| Formula | Space group | Theory | Result |
|---|---|---|---|
| Ti5Zn2 | C2/m | r2SCAN | average QTAIM atomic volume of Ti 14.5 Å3; average QTAIM atomic volume of Zn 20.1 Å3 |
| PdN₄H₆O₄ | P-1 | r2SCAN+rVV10 | average QTAIM atomic volume of Pd 19.4 Å3; average QTAIM atomic volume of O 15.3 Å3; average QTAIM atomic volume of N 10.9 Å3; average QTAIM atomic volume of H 3.1 Å3 |
| La2Ni3Ru | R-3m | r2SCAN | average QTAIM atomic volume of La 19.3 Å3; average QTAIM atomic volume of Ni 14.5 Å3; average QTAIM atomic volume of Ru 18.6 Å3 |
| ordered Hf₀.₅Zr₀.₅AuGe₂ | P4mm | r2SCAN | average QTAIM atomic volume of Hf 14.3 Å3; average QTAIM atomic volume of Zr 14.5 Å3; average QTAIM atomic volume of Au 19.0 Å3; average QTAIM atomic volume of Ge 19.3 Å3 |